First-principles data

GeSi2 (space group C2221)
functional: hybrid DFT (HSE06)
calculated band gap: 2.10 eV